DFT results

Mg2VO3 in P-3m1
functional: r2SCAN
surface oxygen vacancy formation energy: 5.69 eV